Calculated properties

When a neutral He interstitial in monoclinic Ti5TaN6 (C2/m, monoclinic) (36-site supercell) is calculated with hybrid DFT (HSE06), the DOS within ~0.4 eV of E_F is 0.331 states/eV per atom.
We ran hybrid DFT (HSE06) on a neutral Ca-on-La antisite in CaLa2Zn (Immm) (36-atom cell) and found that its DOS within ~0.4 eV of E_F is 0.768 states/eV per atom.
We ran mBEEF on a neutral Zn-on-Rh antisite in tetragonal RhAg3Zn4 (P4/mmm, tetragonal) (32-site supercell) and found that its DOS within ~0.4 eV of E_F is 0.259 states/eV per atom.
We ran DFT (r2SCAN) on hexagonal Ca2PdCuP2 (P-6m2, hexagonal) (remark: doubtful) and found that its DOS within ~0.4 eV of E_F is 0.239 states/eV per atom.
When Cl incorporated on the N sublattice (site 2 of 2) in orthorhombic Nb4Cr4CN3 (Amm2, orthorhombic) (substituted fraction x = 1/6) is calculated with OFR2, the DOS within ~0.4 eV of E_F is 0.434 states/eV per atom.
When Pb incorporated on the Mo sublattice (next to 4 Nb and 4 Ta) in orthorhombic ordered Ta0.25Nb0.75Mo (Pmmm, orthorhombic) (substituted fraction x = 1/16) is calculated with AM05, the DOS within ~0.4 eV of E_F is 0.699 states/eV per atom.
When tetragonal LaIrCoP2 (I-4m2, tetragonal) is calculated with hybrid DFT (HSE06), the DOS within ~0.4 eV of E_F is 0.327 states/eV per atom, the G_H is 46.29 GPa, the Hill-averaged Young's modulus is 125.0 GPa, the C11 is 266.2 GPa, the C12 is 128.4 GPa and the C13 is 87.64 GPa.
We ran DFT (r2SCAN) on Se incorporated on the S sublattice in hexagonal Y4SnN2S (P-6m2, hexagonal) (substituted fraction x = 1/4) and found that its DOS within ~0.4 eV of E_F is 0.321 states/eV per atom.
We ran DFT (r2SCAN) on neutral interstitial Al in tetragonal HfPt5Al (P4/mmm, tetragonal) (28-site supercell) and found that its DOS within ~0.4 eV of E_F is 0.130 states/eV per atom.
When a neutral missing N atom (next to 2 Hf and 4 Zr) in monoclinic Hf2Zr5NbN8 (P2/m, monoclinic) (32-site supercell) is calculated with hybrid DFT (HSE06), the DOS within ~0.4 eV of E_F is 0.274 states/eV per atom.
When T2-Ta5B2Si (I4/mcm) is calculated with r2SCAN+SOC, the DOS within ~0.4 eV of E_F is 0.316 states/eV per atom.
When Hf substituting for Ca (8-fold site) in Ca4MgAg5 (P4/mmm) (1 in 16) is calculated with vdW-DF2, the DOS within ~0.4 eV of E_F is 0.609 states/eV per atom.
When a neutral missing Mg atom in monoclinic Ba3Mg2In7 (C2/m, monoclinic) (36-site supercell) is calculated with DFT (PBEsol), the DOS within ~0.4 eV of E_F is 0.480 states/eV per atom.
We ran DFT (LDA) on a neutral Mg-on-In antisite (site 1 of 2) in tetragonal MgRh4In3 (I4/mmm, tetragonal) (32-site supercell) and found that its DOS within ~0.4 eV of E_F is 0.281 states/eV per atom.
When orthorhombic titanium monoselenide (Cmme, orthorhombic) is calculated with HLE17, the DOS within ~0.4 eV of E_F is 0.723 states/eV per atom.
We ran vdW-DF2 on a neutral missing Al atom (next to 6 Al, 3 Mo and 3 Nb) in trigonal Nb2MoAlC2 (P3m1, trigonal) (48-site supercell) and found that its DOS within ~0.4 eV of E_F is 0.446 states/eV per atom.